{"compound": "TaNb5Bi6", "space_group": "Cm", "method": "DFT (r2SCAN)", "V/N [Å^3/atom]": 23.0}
{"compound": "Sn2SSe", "space_group": "R-3m", "method": "DFT-PBE", "V/N [Å^3/atom]": 26.3}